{"compound": "4H-SiC", "system": "B_C-P_Si, minimum-energy configuration at every charge state", "method": "r²SCAN", "remark": "not checked against measurements", "P_min (q = 0), lowest principal value of the elastic dipole tensor Pij (P > 0 for expansion) [eV]": 3.4, "middle principal value of the elastic dipole tensor Pij at q = 0 (positive = expands the crystal) [eV]": 3.4, "maximum eigenvalue of the elastic dipole tensor Pij for q = 0 (positive = expansive) [eV]": 3.7}
{"compound": "interstitial O in amorphous In-Ga-Zn oxide (In:Ga:Zn = 1:4:1)", "system": "at a site where it rests at charge 0 as a peroxide ion, with O bonded to Ga at 1.96 Å, In at 2.28 Å, and O bonded to Ga at 1.97 Å, Ga at 2.11 Å, Fermi level at the conduction band minimum, against ½O2", "method": "HSE06", "remark": "a learned potential made the glass; not checked against measurements, and a related check on crystals missed; one site in one model", "charged-state formation energy (q = 0) [eV]": 0.78, "charged-state formation energy (q = -2) [eV]": -1.26}
{"compound": "isolated Ta adatom on C40-type TaSi₂(10-10) with Si termination", "system": "topmost atoms moved to the most favorable positions found, as-cut periodicity retained", "method": "RPBE", "remark": "the same calculation in r2SCAN missed its lab check on pure metals' adatoms; its lowest form is Ta on Si's site plus Si adatom; a lower path may exist; may not be converged with the cell's size; this form of the face wouldn't be stable in equilibrium", "migration energy along [010] [eV]": 1.42, "sum of formation and migration energies for diffusion along [010], stoichiometric composition at 300 °C [eV]": 2.96, "transition-state energy relative to the unreconstructed defect for migration along [010] [eV]": 0.85}
{"compound": "scandium-doped wurtzite GaN (66.7% of cation sites)", "system": "single-domain, fully relaxed Sc₃₂Ga₁₆N₄₈ supercell, one special quasi-random structure", "method": "r²SCAN", "remark": "the same calculation in r2SCAN+rVV10 missed its lab check", "piezo coefficient d33 [pm/V]": 73.5, "piezo coefficient d31 [pm/V]": -22.7, "piezo coefficient d15 [pm/V]": -0.3, "film piezoelectric modulus d33,f under substrate clamping, along c [pm/V]": 35.40}
{"compound": "cubic diamond (C)", "system": "La_C, q = +1, no scattering by free electrons or holes", "method": "HSE06 (partly with r2SCAN force constants) + T-matrix and Boltzmann transport", "remark": "the same calculation in r2SCAN missed its lab check on dopants that give free carriers; from a small supercell, whose images affect the defect strongly", "phononic thermal conductivity at room temperature with 1 × 10¹⁷ defects per cubic centimeter [W m-1 K-1]": 2570, "lattice component of the thermal conductivity at room temperature with 1 × 10¹⁸ defects per cm³ [W m-1 K-1]": 2300, "phonon contribution to the thermal conductivity at room temperature with 1 × 10¹⁹ defects per cm³ [W m-1 K-1]": 1380, "lattice thermal conductivity (LTC) with 1 × 10^20 defects/cm^3 at room temperature [W m-1 K-1]": 402}
{"compound": "low-density a-InGaZnO₄ (ρ = 4.75 g/cm³)", "system": "In atom (bonded to 6 O at 2.07 to 2.31 Å), undefected host, quenched structure no. 5", "method": "r2SCAN with semicore states", "remark": "such values missed their lab check, which had only other elements; a learned potential made the glass", "¹¹⁵In quadrupolar coupling constant C_Q [MHz]": 231}
{"compound": "t-Hf₀.₅Zr₀.₅O₂ (110) slab in vacuum (P42/nmc, 6 cation layers)", "system": "hkl relative to a 3.6 Å × 3.6 Å × 5.2 Å cell, alternating Hf and Zr cation planes, each surface covered with 2 HCl per 26 Å² cell", "method": "r2SCAN+rVV10", "remark": "not checked against measurements; it may have no barrier to the lower form; only metastable", "interlayer relaxation between cation layers 1 and 2 relative to the bulk (numbered from the surface, averaged over both faces) [%]": -0.9, "interlayer relaxation between cation layers 2 and 3 relative to the bulk (numbered from the surface, averaged over both faces) [%]": 1.1, "interlayer relaxation between cation layers 3 and 4 relative to the bulk (numbered from the surface, averaged over both faces) [%]": 0.2}
{"compound": "O at the Σ27 (115)[1-10] symmetric tilt grain boundary in fcc Cu", "system": "one solute atom per 1.00 nm²", "method": "PBEsol", "remark": "the same calculation in r2SCAN missed its lab check", "segregation energy at the most stable site, relative to an interstitial site in bulk Cu (negative = favorable segregation) [eV]": -0.81}
{"compound": "TiN(100) (clean surface)", "system": "inhibitor layer of hexamethyldisilazane (bound by SiMe3(NHSiMe3) → Si2C6H18N* + ½ H2), supercell area of 1.78 nm²", "method": "optB88-vdW//r2SCAN+rVV10", "remark": "r2SCAN+rVV10 missed its lab check on layers' densities and losses; its electronic state is in doubt", "reaction energy per additional molecule on increasing the coverage from 0 to 0.6 nm⁻² [eV]": -0.89, "reaction energy per additional molecule on increasing the coverage from 0.6 to 1.1 nm⁻² [eV]": -1.20, "reaction energy per additional molecule on increasing the coverage from 1.1 to 1.7 nm⁻² [eV]": -1.39, "reaction energy per additional molecule on increasing the coverage from 1.7 to 2.2 nm⁻² [eV]": 1.41}
{"compound": "(101) surface of α-cristobalite SiO₂ bearing 2.4 trimethylsiloxy and 2.4 OH groups per square nanometer", "system": "C atom (in a molecule with no bond to the surface; bonded to H, O and 2 C) of intact adsorbed iPrOH, adsorbed at an areal density of 0.61/nm²", "method": "PBEsol ΔSCF on r2SCAN+rVV10 geometries", "remark": "not checked against measurements; one of several forms of this termination", "core-level C 1s binding-energy shift (relative to C bonded to H, O and 2 C in gaseous iPrOH) [eV]": -0.98}
{"compound": "the reaction Ti(cyclo[CCHCHCHCH])Cl3* → TiCl3* + cyclo[CCHCHCHCH]* on Si-terminated C54-TiSi2(111)", "method": "harmonic transition-state theory on optB88-vdW//rev-vdW-DF2", "remark": "the same calculation in rev-vdW-DF2 missed its lab check on barriers", "log₁₀ of the forward rate constant kf (s⁻¹) at 200 °C": 1.0, "log₁₀ of the forward rate constant kf (s⁻¹) at 300 °C": 3.1, "log₁₀ of the forward rate constant kf (s⁻¹) at 400 °C": 4.6}
{"compound": "Ir monomer on bare TaC(100)", "method": "transition-state theory on rev-vdW-DF2 with r2SCAN+rVV10's prefactor", "remark": "the same calculation in r2SCAN+rVV10 missed its lab check on barriers", "jump rate per path along the easiest diffusion direction at 25 °C [s⁻¹]": 90, "jump rate per path along the easiest diffusion direction at 100 °C [s⁻¹]": 7700, "jump rate per path along the easiest diffusion direction at 250 °C [s⁻¹]": 1.2e+06, "jump rate per path along the easiest diffusion direction at 400 °C [s⁻¹]": 2e+07}
{"compound": "Mn at the symmetric [1-210] tilt grain boundary with (10-12) boundary plane in hcp Ru", "system": "Ru-site substitution, d = 1.9 Å from the GB plane, GB area per solute 0.69 nm²", "method": "r²SCAN", "remark": "this method missed its lab check", "dopant or impurity segregation energy, bulk Ru substitutional site as zero (negative if trapped) [eV]": -0.15}
{"compound": "Rh", "space_group": "Fm-3m", "system": "unsupported (110) film with a thickness of 0.67 nm, made, 5 atomic layers thick, top surface covered by an ordered nitrogen overlayer at 9.8 atoms nm⁻², T = 300 K, current ∥ [1-10]", "method": "r²SCAN", "remark": "not checked against measurements; magnetic here, unlike the bulk, perhaps spuriously; functionals differ widely on its moments", "ballistic electrical conductance per unit width with a rigid -0.2 eV shift of the Fermi level [G₀/nm]": 12.9, "ballistic electrical conductance per unit width with a rigid -0.1 eV shift of the Fermi level [G₀/nm]": 12.1, "ballistic electrical conductance per unit width with a rigid +0.1 eV shift of the Fermi level [G₀/nm]": 12.3, "ballistic electrical conductance per unit width with a rigid +0.2 eV shift of the Fermi level [G₀/nm]": 11.9}
{"compound": "(0001)-oriented β-phase Si₃N₄ with surface densities of 6.0 F/nm² and 6.0 NH/nm², onto which 0.7 HF/nm² have then adsorbed", "system": "cell area 1.50 nm²", "method": "r2SCAN+rVV10", "surface-modification-induced change in vacuum level relative to the electrostatic potential at the slab center [eV]": 0.09}
{"compound": "pseudomorphic Ir/Re(0001)", "method": "rev-vdW-DF2", "remark": "the same calculation in r2SCAN+rVV10 missed its lab check on wetting", "film growth energy per atom for ML 1 with unstrained bulk metal as the reference (negative sign = wetting) [eV]": -0.59, "ΔEf (ML 2) per atom vs. unstrained bulk metal [eV]": 0.24, "ΔEf (ML 3) per atom vs. unstrained bulk metal [eV]": -0.02, "excess surface energy of the monolayer-covered substrate over the bare substrate, bulk-metal reference [J/m2]": -1.41, "adsorption energy per atom of the first monolayer, free-atom reference (positive = exothermic) [eV]": 8.29, "energy per atom to bury the first monolayer beneath the top substrate layer [eV]": 0.40}